DFT results

| compound | symmetry | case | theory | remark | result |
|---|---|---|---|---|---|
| Mn3Be | I4/mmm | - | DFT-r2SCAN | - | net spin moment 0.69 μB/atom |
| La5CoGa2 | Pbam | - | DFT-r2SCAN | - | net spin moment 0.00 μB/atom |
| AgCuAl2S4 | I-4 | - | the RPA on formation and cohesion (on r2SCAN's orbitals) | - | ΔE_f^RPA -0.99 eV per atom; RPA atomization energy per atom 3.91 eV per atom |
| TiTe3 (10-3) surface | P21/m | - | r2SCAN+rVV10 | perhaps lowered by a distortion | E_surf 0.26 J/m^2 |
| Y2Fe | Pnma | - | DFT-r2SCAN | - | ΔE_f 0.18 eV per atom |
| AgMoPO4F2 | P-1 | - | r2SCAN+rVV10 | - | net spin moment 0.00 μB/atom |
| Er(OH)Se | Pnma | - | r2SCAN+rVV10 | - | volumetric mass density 6.89 g/cm³; energy relative to competing phases -3 meV atom⁻¹ |
| Sc2SnGe | P21/m | - | DFT-r2SCAN | - | volumetric mass density 5.43 g/cm³; energy relative to competing phases 40 meV atom⁻¹; cohesive energy E_c 4.55 eV per atom; total DOS at the Fermi energy 0.50 per eV per atom |
| Cu2Ni3O5 | C2/m | - | r2SCAN+U | - | net spin moment 0.00 μB/atom |
| Ca2GaPN4 | I-4 | - | DFT-r2SCAN | - | ΔE_f -1.07 eV per atom |
| RuIr2O6 | P42/mnm | double counting: fixed, bands: pbesol, kelvin: 600 | PBEsol+DMFT at 600 K with a fixed double counting, paramagnetic | - | DMFT gap in the paramagnetic phase 0.0 eV; DMFT mass renormalization 1.19; γ_DMFT per f.u. 17.5 mJ/(mol K²); largest persistent on-site moment along one axis in the paramagnetic DMFT solution 0.41 μB; largest equal-time local moment ⟨m_z²⟩^(1/2) from dynamical mean-field theory (DMFT) 1.51 μB |
| Mn2HgGa (102) surface | P4/mmm | - | DFT-r2SCAN | - | E_surf 0.88 J/m^2 |
| Tl2Cd3Te4 | Ibam | - | r2SCAN+rVV10 | - | ΔE_f -0.40 eV per atom |
| LuCo3Cr4O12 (211) surface | Im-3 | - | DFT-r2SCAN | may be polar | E_surf 1.65 J/m^2 |
| NiPdSi | P4/nmm | - | DFT-r2SCAN | - | volumetric mass density 7.79 g/cm³; energy relative to competing phases 164 meV atom⁻¹; cohesive energy E_c 4.96 eV per atom; total DOS at the Fermi energy 0.41 per eV per atom |
| CdNiO2 | R-3m | start: HSE06 | G0W0 from HSE06 | - | QP energy gap E_g from HSE06-based G0W0 2.22 eV; smallest same-spin direct gap from G0W0 on top of HSE06 2.33 eV; splitting between majority- and minority-spin conduction band edges in HSE06-based G0W0 0.00 eV; VBM exchange splitting ΔE_ex (G₀W₀/HSE06) 0.00 eV |